Simulation summary

formula, space group, system, method, remark, result, expt.
Sr₃Ga₃Ge₂TaO₁₄, P321, -, DFT-r2SCAN, -, effective mass of electrons in the (001) plane 0.56 m0; electron effective mass along [001] 0.36 m0, -
ZnNi3(P2O7)2, P21/c, -, DFT-HSE06, -, computed band gap 5.30 eV, -
Ba₃AlAs₃, Pnma, -, r2SCAN+rVV10 shifted to the HSE06 gap, -, refractive index n along [100] at λ = 589 nm 3.48; refractive index n along [010] at λ = 589 nm 3.35; refractive index for 589 nm light polarised parallel to the c-axis 3.69, -
BaLu₂Si₃O₁₀, P2₁/m, -, DFT-r2SCAN, -, elastic shear modulus 49.8 GPa; Young's modulus of elasticity 130 GPa; Poisson coefficient 0.30; theoretical density 5.75 g/cm^3; B 107 GPa; AU 1.2, -
Na₄FePtO₆, C2, -, r2SCAN+U, -, plasma frequency ωp 0.99 eV; root-mean-square Fermi velocity 0.91 ×10⁵ m/s; ρ·λ 49.2 ×10⁻¹⁶ Ω m²; minimum plasma frequency 0.88 eV; largest principal value of ωp 1.06 eV; best-axis ρλ 44.8 ×10⁻¹⁶ Ω m², -
Ca₂RuPdSn₄, Amm2, -, DFT-r2SCAN, "metallic, and in good metals electrons carry most of the heat", Pugh's ductility index (B/G) 1.95; longitudinal elastic wave velocity (vl) 4.14 km s⁻¹; vt 2.29 km s⁻¹; Debye velocity 2.55 km s⁻¹; θ_Debye 269 K; minimal lattice thermal conductivity (k_min) 0.61 W/m-K, -
Zr3CoB7, Cmcm, -, DFT-r2SCAN, -, N(EF) 0.28 per eV per atom, -
(NH₄)₂Cd₃(SO₄)₃(OH)₂·2H₂O, Cmc2₁, -, r2SCAN+rVV10, -, mean N Bader volume 14.8 Å3; mean H Bader volume 2.3 Å3; mean Cd Bader volume 14.5 Å3; mean S Bader volume 3.5 Å3; mean O Bader volume 15.5 Å3, -
ScNiRh₄In₂, P4/mmm, -, DFT-r2SCAN, -, ρλ product along the least favorable axis 77.0 ×10⁻¹⁶ Ω m², -
ordered Rb₀.₂₅K₀.₅Na₀.₂₅Cl, Cmcm, -, r2SCAN+rVV10, -, me* 0.46 m0, -
Sn4Sb2P, R-3m, -, r2SCAN+rVV10, -, "ħω_p (intraband, unscreened) 4.95 eV; minimum Drude plasma frequency over polarization directions 3.66 eV; lowest plasmon excitation energy 14.92 eV; −Re(ε)/Im(ε) at a wavelength of 633 nm 0.73; total solar absorptance of an opaque surface 23 %; visible transmittance T_vis at a film thickness of 10 nm 10 %", -
Sr₂CoHfO₆, P4/mmm, -, r2SCAN+U, "metallic, and in good metals electrons carry most of the heat", Pugh's ductility index (B/G) 1.66; longitudinal elastic wave velocity (vl) 6.69 km s⁻¹; vt 3.87 km s⁻¹; Debye velocity 4.29 km s⁻¹; θ_Debye 548 K; minimal lattice thermal conductivity (k_min) 1.5 W/m-K, -
Ag₂ZnAl, Imm2, -, DFT-r2SCAN, -, ρλ product along the least favorable axis 13.7 ×10⁻¹⁶ Ω m², -
Zr10GeSb6, P-31m, -, DFT-r2SCAN, -, second-order elastic constant C11 222 GPa; second-order elastic constant C12 85.8 GPa; second-order elastic constant C13 60.0 GPa; second-order elastic constant C33 229 GPa; second-order elastic constant C44 52.5 GPa; second-order elastic constant C15 12.3 GPa, -
Ag₇S₂BrCl₂, Imm2, -, DFT-r2SCAN, -, electron effective mass along [001] 0.24 m0; effective electron mass in the b direction 0.32 m0; effective electron mass in the a direction 0.35 m0, -
Ra2PbThO6, R-3, -, DFT-HSE06, -, computed band gap 3.66 eV, -
YIr₄Zn₈, I4/mmm, -, DFT-r2SCAN, -, ρλ product along the least favorable axis 19.2 ×10⁻¹⁶ Ω m², -
6H-BaTiO₃, -, -, GW (G₀W₀@r2SCAN), -, computed lowest direct bandgap 3.53 eV; Z factor at the valence band edge 0.73; quasiparticle weight at the conduction band minimum 0.75; computed band gap including spin-orbit coupling 3.53 eV; computed min. direct gap (incl. SOC) 3.53 eV, "BaTiO3 (P4mm): smallest direct gap 3.05 eV (298 K, optical absorption), band gap 3.3 eV (n-type)"
BaSrCdBiAs, Cmc2₁, -, r2SCAN+rVV10, -, energy above the hull (EAH) 8 meV/atom; cohesive energy 3.28 eV atom⁻¹; theoretical density 6.17 g/cm^3; formation energy per atom including spin-orbit coupling -1.050 eV atom⁻¹, -
Cu2AuZn, Pmm2, -, DFT-r2SCAN, -, formation energy -0.09 eV atom⁻¹, -
ZrNiIrGa, I4̄m2, -, DFT-r2SCAN, -, shortest Ni–Ga bond length 2.73 Å; shortest Zr–Ir bond length 2.73 Å; shortest Zr–Ni bond length 2.73 Å, -
ZrTe₂At₂, P1̄, -, r2SCAN+rVV10, -, computed band gap 0.83 eV, -
PdAu₂Sb₄, C2/m, 121Sb Mössbauer spectrum, DFT-r2SCAN, -, site-averaged isomer shift δIS (rel. to InSb) -1.96 mm/s, -
LaPd₂In, P6₃/mmc, -, DFT-r2SCAN, -, real permittivity ε′ at 633 nm -4.9; imaginary dielectric function ε2(633 nm) 6.6, -